First-principles data

Compound	Space group	Functional	Result
tetragonal BeCdSi$_2$As$_4$	I-4	r2SCAN with spin-orbit coupling	split-off energy of the valence edge in r2SCAN 0.292 eV; spin splitting at the valence edge in r2SCAN 0.000 meV; linear coefficient of the valence edge's spin splitting in r2SCAN 0.01 eV Å; share of Rashba's pattern in the valence edge's spins in r2SCAN 0.00 %; spin splitting at the conduction edge in r2SCAN 0.000 meV
ZnTe (zinc telluride)	-	r2SCAN with spin-orbit coupling	split-off energy of the valence edge in r2SCAN 0.870 eV; spin splitting at the valence edge in r2SCAN 0.000 meV; spin splitting at the conduction edge in r2SCAN 0.000 meV; linear coefficient of the conduction edge's spin splitting in r2SCAN 0.00 eV Å; share of Rashba's pattern in the conduction edge's spins in r2SCAN 0.00 %
tetragonal Be$_2$SnGeAs$_4$	I-4	r2SCAN with spin-orbit coupling	split-off energy of the valence edge in r2SCAN 0.322 eV; spin splitting at the valence edge in r2SCAN 0.000 meV; linear coefficient of the valence edge's spin splitting in r2SCAN 0.08 eV Å; share of Rashba's pattern in the valence edge's spins in r2SCAN 0.00 %; spin splitting at the conduction edge in r2SCAN 0.000 meV